DFT results

1. Mo (Im-3m), Ru-O pair (Ru on Mo's site and interstitial O), 108-site supercell, 2.75 Å apart, sharing no host neighbours, O beside 5 Mo: r2SCAN change in total relaxation volume on association of the two defects 0.7 Å3, maximum host-atom displacement 0.32 Å, Bader charge on Ru -0.75 e, d_min(Ru-Mo) 2.63 Å, offset Δr(Ru) from the lattice site 0.16 Å, Bader charge on O -1.24 e
2. Cu (Fm-3m), substitutional Ni-F pair (both on Cu sites), 108-site supercell, 3.00 Å apart on lattice sites 2.53 Å apart, no shared host neighbours: r2SCAN change in total relaxation volume on association of the two defects 0.2 Å3, maximum host-atom displacement 0.09 Å, Bader charge on Ni -0.05 e, d_min(Ni-Cu) 2.50 Å, offset Δr(Ni) from the lattice site 0.03 Å, Bader charge on F -0.75 e
3. NiSi (Pnma), Ge-O pair (Ge on Si's site and O off-centre on a vacant Ni site), MnP type structure, 96-site supercell, 4.56 Å apart, on lattice sites 3.48 Å apart, sharing no host neighbours, O beside 3 Si: r2SCAN change in total relaxation volume on association of the two defects -0.1 Å3, maximum host-atom displacement 0.32 Å, Bader charge on Ge 0.24 e, d_min(Ge-Ni) 2.33 Å, offset Δr(Ge) from the lattice site 0.06 Å, Bader charge on O -1.73 e
4. Rh (Fm-3m), substitutional-interstitial Ti-H pair (Ti on the Rh site), 108-site cell, d_pair = 3.31 Å, 3 host neighbors in common, CN(H–Rh) = 6: r2SCAN change in total relaxation volume on association of the two defects -0.1 Å3, maximum host-atom displacement 0.04 Å, Bader charge on Ti 1.53 e, d_min(Ti-Rh) 2.67 Å, offset Δr(Ti) from the lattice site 0.01 Å, Bader charge on H -0.08 e